First-principles data

InGa2P2As (I-4m2), at 3 GPa
functional: DFT-LDA
calculated smallest direct gap: 0.929 eV

tetragonal TiGeO4 (No. 119), under biaxial strain of -1% in the (001) plane
functional: r2SCAN meta-GGA
lowest optical phonon at the zone centre (negative if imaginary): 200.5 cm⁻¹
mean lattice thermal conductivity at 300 K: 22.32 W/(m K)
lattice thermal conductivity across the c axis at 300 K: 25.18 W/(m K)
lattice thermal conductivity along the c axis at 300 K: 16.60 W/(m K)
mean lattice thermal conductivity at 300 K with a single isotope of each element: 22.71 W/(m K)